DFT results

amorphous Si3N4 with surface densities of 4.3 NH2 and 4.3 NH per nm², tricarbonyl(trimethylenemethane)ruthenium adsorbed, 1.16 nm² periodic slab model
functional: r2SCAN+rVV10
remark: not checked against measurements; one patch of a glass that a learned potential made; the slab has a lower form
energy change on adsorption of the intact molecule (negative if bound): -0.68 eV

a 6-atom Ta cluster on monolayer h-BN, lowest heaped or upright form
functional: r2SCAN+rVV10
minimum intra-cluster Ta-Ta bond length: 2.47 Å
d_min(N_surf): 2.28 Å
qB(cluster): 1.07 e
net spin magnetization of the cluster by Hirshfeld partitioning: 0.0 μB
cluster–substrate binding energy excluding the relaxation of the detached cluster (positive = bound): 2.43 eV

adsorbate-free (111) surface of CoSi2 with Si/Co/Si as its top three atomic layers, C atom (bonded to 3 H and C; one of 2 alike) of intact adsorbed iPrOH, areal coverage of 0.91 per square nanometer
functional: r2SCAN on r2SCAN+rVV10 geometries
remark: the hole is probably overscreened in this small cell
atoms-in-molecules (AIM) charge on C with the core vacancy present and its charge counted: -1.09 e
Bader electrons gained by the adsorbate upon core-hole creation (overestimates the charge transfer): 0.27

gas-phase dissociation ZnH(NEtMe)⁺ → Zn(NEtMe) + H⁺
functional: ωB97M-V//ωB97X-D3(BJ)
remark: not checked against measurements
D(0 K): 9.55 eV

a-La2O3/a-HfO2 stack, O atom (bonded to 1 Hf at 1.92 Å and 2 La at 2.28 to 2.33 Å; 0.9 Å into the amorphous HfO2 from the interface) in a stack
functional: PBEsol ΔSCF on HSE06 geometries
remark: atoms' shifts narrowly missed their lab check; one small model of the interface; includes this model's interface dipole
ΔBE(O 1s) vs. the amorphous La2O3 interior mean: 0.63 eV
initial-state (IS) term of the O 1s core-level shift (CLS) with the mean line inside the amorphous La2O3 taken as zero: 0.33 eV
core-hole screening contribution to the O 1s shift with respect to the average line in the interior of the amorphous La2O3: 0.30 eV

clean (-111) facet of m-HfO2, band of the C-H stretch of CH3 bonded to N (the highest in wavenumber of 3 such; one mode per cell) at the reacting site after the step SiMe3(NMe2) → SiMe3* + NMe2*, slab model with a cell area of 1.3 nm²
functional: PBEsol
remark: not checked against measurements; the product may have lower forms
IR intensity per cell with the field normal to the surface: 0.0 km/mol

α-Al2O3 (R-3c), C on O's site next to Zr on Al's site, charge -1, C1 symmetry, local vibrational mode: the 2nd highest of 2
functional: r2SCAN
remark: its lab check passed, but had no case like this; may lie within the host's longitudinal optical band
ω_harm: 917 cm⁻¹
harmonic wavenumber ν̃ with the defect's carbon-12 atom replaced by carbon-13: 897 cm⁻¹

alpha-quartz SiO2 (P3221), Zr on Si's site next to interstitial O, charge +2, spin 1, about C1 symmetry, nucleus: O with 2 Si at 1.62 Å, 2.85 Å from the atom with the most spin
functional: PBEsol on HSE06 geometries
Fermi contact hyperfine coupling a_iso of ¹⁷O: -2.58 MHz
¹⁷O dipolar hyperfine coupling T (A∥ = a_iso + 2T): -1.69 MHz
quadrupolar coupling constant χ of oxygen-17: -5.01 MHz
net spin within the atom's Voronoi cell: 0.018 electrons

gas-phase reaction Sn(NEt2)4 + H2S → Sn(NEt2)3(SH) + HNEt2
functional: ωB97M-V//PBE0-D3(BJ)
remark: not checked against measurements
ΔH_298K for the reaction: -61.7 kJ/mol
ΔrG (298 K, 1 bar): -79 kJ/mol
ΔrG (500 K, 1 bar): -89 kJ/mol
ΔrG (700 K, 1 bar): -100 kJ/mol

Te-I, fluorine interstitial (F(i)), Δμi = 0 for all elements, relative to the elemental phases
functional: HSE06
remark: an unsure finite-size correction; a lower state may be missing; not checked against measurements
ΔHf (EF = E_VBM + Eg/2): -1.34 eV
stable charge state q at midgap EF: 1 e
defect formation energy at the valence band maximum (q = +1): -1.70 eV
defect formation energy at the valence band maximum (q = -1): -0.96 eV

the gas-phase ion-pair formation e⁻ + GaMe2(NHMe) → GaMe(NHMe)⁺ + CH3⁻ + e⁻
functional: r2SCAN-D4//ωB97X-D3(BJ)
remark: not checked against measurements
thermochemical threshold at 0 K: 9.42 eV

CuAl(310) surface (C2/m), outer planes as cut: Al/Cu/Cu/Al2 at depths of 0.0/0.2/0.5/0.9 Å, axes: 12.1 × 4.1 × 6.9 Å
functional: r2SCAN+rVV10//rev-vdW-DF2
remark: not checked against measurements
γ_surf (at mid-range chemical potentials): 1.84 J/m^2

sinoite (Si2N2O), carbon–vacancy defect pair (C(N)–Va(N)), charge state -1, total spin 1/2, approximate point group C1
functional: r2SCAN on HSE06 geometries
N↑ − N↓ summed over all C atoms: -0.01 electrons
N↑ − N↓ summed over all N atoms: 0.20 electrons
N↑ − N↓ summed over all O atoms: 0.07 electrons
N↑ − N↓ summed over all Si atoms: 0.74 electrons

amorphous In-Ga-Zn oxide (In:Ga:Zn = 10:1:1), O atom (neighbours Zn at 2.02 Å (which has 4 O), In at 2.15 Å (5 O), In at 2.17 Å (5 O), In at 2.22 Å (6 O); H at 2.26 Å; 2.26 Å from the defect) at interstitial H (charge -1; as H on metal; nearest metals In at 1.7 Å, In at 2.2 Å, Zn at 2.3 Å, Zn at 3.4 Å and In at 3.5 Å)
functional: r2SCAN ΔSCF
remark: not checked against measurements; a learned potential made the glass; usually not the lowest form at this charge; includes a lasting rearrangement of the glass; without the cell's charged background, about 0.2 eV higher per unit of positive charge
oxygen 1s core-level binding energy minus its mean value in the film without defects: 0.49 eV

gaseous AlMe(OSiH3)⁻, singlet, anion of: methyl(siloxo)aluminium
functional: ωB97X-D3(BJ)
Hirshfeld charge on Al: -0.13 e
Hirshfeld partial charge on the methyl (Me) ligand: -0.38 e
Hirshfeld charge on the siloxo ligand: -0.49 e

reaction of the OH⁻ anion with Ga(OH)2(H2O)–AsH2 (model compound for GaAs) that cleaves the Ga–As linkage in water, 1 further explicit water, etchant at 1 mol/L, an alternative to the lowest path found, hydrolysis
functional: r2SCAN-D4/SMD//B3LYP-D4
remark: this method missed its lab check; the metal has fewer neighbors than in many solids, so may react far more easily than its film; the metal may hold too few waters; with so few waters the separated reactants lie too high, so the etchant seems too reactive; ωB97M-V's barriers on metals are below measured ones
free energy of activation ΔG_act (25 °C, max. rise from reactants or any prior minimum): 115.5 kJ/mol

monoclinic (P21/c) HfO2 with Sr on 3.12% of the cation sites and compensating vacancies on 1.56% of the O sites, clamped to the polar phase's (111) plane at -1% biaxial strain, in its own lowest orientation, one quasi-random Hf31SrO63 cell
functional: r2SCAN+rVV10
remark: not checked against measurements; the monoclinic phase is strongly distorted
average clamped static dielectric constant: 22.4
clamped out-of-plane static permittivity, long axis ≈55° and twofold axis ≈55° from the film normal, normal within its acute angle: 20.5
average high-frequency dielectric constant ε∞: 4.51
smallest principal component of the clamped static dielectric tensor: 15.4
median principal value of the static relative permittivity tensor, constant strain: 21.3
maximum principal value of the clamped static dielectric tensor (constant strain): 30.6

V2AlC (P63/mmc), 1/3[11-20](0001) slip, glide plane in the 2.16 Å interlayer gap
functional: r2SCAN
magnitude of the slip vector: 2.886 Å

threefold-coordinated Si with two C and one N neighbours and an unpaired dangling bond, near the nitrided SiO2/4H-SiC(11-20) interface, 0.6 Å into the 4H-SiC from interface 2, total charge 0, reaction: Si-H + HF → Si-F + H2
functional: r2SCAN + harmonic transition-state theory
remark: one path at one site in one model; only H's modes are counted; no tunnelling; not checked against measurements
ratio of forward rate constants for H and D, kf(H)/kf(D), at 125 °C: 2.9
ratio of forward rate constants for H and D, kf(H)/kf(D), at 400 °C: 2.1
reverse H/D kinetic isotope effect at 125 °C: 2.4
reverse H/D kinetic isotope effect at 400 °C: 2.1

WC-type MoC
functional: RPBE
unit-cell edge length a: 2.928 Å
lattice parameter c: 2.834 Å
observed: a = 2.901 Å (γ, hexagonal)

YNiAl4 (Cmcm), DFT-r2SCAN optimised structure, a0 < c0 < b0
functional: HSE06
Fermi velocity averaged over the Fermi surface: 7.40 ×10⁵ m/s

gaseous Cu(hfac)⁺, doublet, cation of: (hexafluoroacetylacetonato)copper
functional: ωB97X-D3(BJ)
Cu–O distance (center to ligand): 1.820 Å
angle subtended at Cu by two O atoms: 101 deg

Si(100)-(2×1), with one H on each dimer atom, reaction Si-H* + HfCl4 → Si-Cl* + HfHCl3 at a full inhibitor layer of butylphosphonic acid (bound by BuPO3H2 + H* → PC4H10O3* + H2; 5.1 per nm²), 1.18 nm² cell, gas at 10 Pa
functional: transition-state theory on r2SCAN+rVV10
remark: not checked against measurements; no saddle was found; the products lie above the transition state; with estimated vibrations
log10(net TOF / s⁻¹) at 150 °C, without competing reactions: -25.8
log10(net TOF / s⁻¹) at 250 °C, without competing reactions: -20.0
log10(net TOF / s⁻¹) at 350 °C, without competing reactions: -16.0

ZnO (P63mc), wurtzite phase, under pure shear stress on the (11-20) plane in the [0001] direction
functional: r2SCAN
change in volume when sheared to 1.4% strain: 0.0 %
change in volume when sheared to 3.5% strain: -0.1 %
change in volume when sheared to 7% strain: -0.2 %
change in volume when sheared to 10.5% strain: -0.5 %
change in volume when sheared to 14% strain: -0.9 %
change in volume when sheared to 17.5% strain: -1.4 %

Ge(100)(2×1) with 0.5 ML SH and 0.5 ML H paired on each dimer, with SH confined to one side of the row, surface Ge atom (bonded to H and 3 Ge; 2.1 Å below the surface's top heavy atom; one of 4 alike)
functional: r2SCAN+rVV10
r(Ge-H): 1.54 Å
minimum Ge–Ge bond length: 2.45 Å
length of the longest germanium–germanium bond: 2.51 Å

4H-SiC (P63mc), Li on C's site, on the 2a site with 4 Si neighbours at a mean 1.89 Å, with the pure elements as reservoirs
functional: r2SCAN with HSE06 band edges
remark: not checked against measurements
ΔHf (EF = E_VBM + Eg/2): 5.97 eV
stable charge state q at midgap EF: 2 e

GeSi3 (P-4m2), zinc interstitial (Zn(i)), ordered alloy
functional: r2SCAN with HSE06 band edges
remark: a further charge may be stable; a charge may not be stable; a lower state may be missing; this method missed its lab check
highest stable defect charge state: 2 e

splitting of chemisorbed SiFI into adsorbed SiI and a fluorine adatom on Si-terminated NbSi2(10-12)
functional: r2SCAN+rVV10//rev-vdW-DF2
remark: not checked against measurements; a pose with a barely broken bond is lower
ΔrE for separately adsorbed species: -0.50 eV

AlCpCl2 adsorbed on Al-terminated θ-CuAl2(001)
functional: optB88-vdW//rev-vdW-DF2
remark: the same calculation in rev-vdW-DF2 missed its lab check on binding energies
harmonic free energy of adsorption at 10 Pa and 200 °C: -0.62 eV
harmonic free energy of adsorption at 10 Pa and 300 °C: -0.37 eV
harmonic free energy of adsorption at 10 Pa and 400 °C: -0.11 eV

clean (110) surface of In0.5Ga0.5As, reaction PH3(g) → PH2* + H* (dissociative adsorption; PH2 goes to the Ga atom and H to the As atom) at two bonded surface atoms (bare Ga and bare As), 1.46 nm² simulation cell
functional: rev-vdW-DF2//r2SCAN+rVV10
remark: r2SCAN+rVV10 missed its lab check on barriers; one random arrangement of the alloy
surface reaction barrier from the adsorbed reactant, E_act: 1.30 eV
saddle-point energy relative to the separated reactants: 0.69 eV
reverse barrier: 1.05 eV

(11-20) twin boundary in WC-type WC
functional: r2SCAN + Landauer transport
remark: this method missed its lab check on pure metals' clean boundaries
specific resistance: 12.9 fΩ m²
mean reflection coefficient for electrons: 77.7 %
area-normalized Landauer conductance: 0.06015 ×10¹⁵ S/m²

EtOH adsorbed on a free monolayer of WS2, coverage 0.72 per nm², intact
functional: ωB97M-V//r2SCAN+rVV10
remark: not checked against measurements
E_ads (negative for stable adsorption): -0.33 eV